First-principles data

In1 O3 Sb1 in No. 160; DD-RSH-CAM with spin-orbit coupling; computed Eg^dir − Eg (DD-RSH-CAM): 0.55 eV